fluorite-type gold dialuminide, -1.5% biaxial strain in the (111) plane | EAM (force field) | lowest optical-branch frequency at the BZ center (negative for an imaginary mode) 155.4 cm⁻¹
Ac4 N2 Te3 (space group C2/m) | HSE06 | CBM effective mass 0.47 m_0